Computed values

Task: estimate the r2SCAN's bands fitted to HSE06's (with spin-orbit coupling) result for orthorhombic Na2AgSb (Cmcm) (temperature: 600, bands: hse06, carriers: electrons, doping: 19).
Answer: HSE06+SOC band gap of the bands used 0.99 eV

Task: estimate the r2SCAN+rVV10 result for tetragonal La3RuN5 (I4/mcm).
Answer: cell volume per atom 15 A^3/atom

Task: estimate the HSE06+D3 result for orthorhombic BaAg2Te2 (Pnma).
Answer: cell volume per atom 28 A^3/atom

Task: estimate the DFT-r2SCAN result for cubic KSrTiTaO6 (F-43m) (temperature: 300, grain: 20).
Answer: lattice thermal conductivity along the most conductive direction at 300 K (BTE, r2SCAN) 3.02 W/m·K, direction-averaged phonon thermal conductivity of the isotopically pure crystal at 300 K from the Boltzmann transport equation with r2SCAN 3.03 W/m·K, r2SCAN BTE 4ph share of heat-carrying phonon scattering at T = 300 K 27.3 %, phonon MFP at 50% of cumulative κ_L at 300 K from the Boltzmann transport equation with r2SCAN 1.7 nm, BTE-calculated LTC along the a axis at 300 K using r2SCAN 3.02 W/m·K and lattice thermal conductivity along the b axis at 300 K (BTE, r2SCAN) 3.02 W/m·K

Q: What does DFT-HSE06 give for monoclinic Sr6La2Al4O15 (Cc)?
A: The cell volume per atom is 14 A^3/atom.

Q: What does DFT-r2SCAN give for monoclinic SrCaPbMoO6 (Pc)?
A: The cell volume per atom is 14 A^3/atom.

Task: estimate the DFT-r2SCAN result for the (110) surface of MgPdSn (F-43m).
Answer: work function φ 4.2 eV

Task: estimate the DFT-r2SCAN result for trigonal MgGa5N6 (P31m).
Answer: theoretical bandgap energy 0.0 eV

Task: estimate the DFT-r2SCAN result for Hf3Al3C5 (R3m).
Answer: cell volume per atom 12 A^3/atom

Q: What does r2SCAN+rVV10 give for rhombohedral Ti2Ta3 (R-3m)?
A: The cell volume per atom is 18 A^3/atom.

Q: What does DFT-r2SCAN give for PrAu2Al3 (P6/mmm)?
A: The line resistivity at 8 nm linewidth and 300 K (square cross-section, r2SCAN) is 29.7 μΩ cm.

Task: estimate the DFT-r2SCAN result for cubic Au2Hg3 (P4132).
Answer: E_form 0.1 eV atom⁻¹

Q: What does Ziman's formula (on r2SCAN's electron-phonon coupling, with PBEsol's spin-orbit correction) give for tetragonal Zr2ReCN (P4/nmm) (spin-orbit: if heavy)?
A: The phonon-limited TCR at 300 K (r2SCAN, including any SOC correction) is 0.427 % per K.

Task: estimate the AMSET (on r2SCAN's bands) result for rhombohedral AgAsO3 (R-3) (wavelength: 355, thickness: 2000, diameter: 80, bias: 5, gap: HSE06, bands: semilocal).
Answer: photodiode electron mobility μ_n 83.3 cm²/(V s) and mobility μ_p of holes in the photodiode material 3.4 cm²/(V s)

Task: estimate the r2SCAN+rVV10 result for the (11-20) facet of rhombohedral LiY3MgAs4 (R3m).
Answer: γ_surf 1.4 J/m^2

Task: estimate the DFT-r2SCAN result for MnFe4Co5 (P4/m).
Answer: cell volume per atom 11 A^3/atom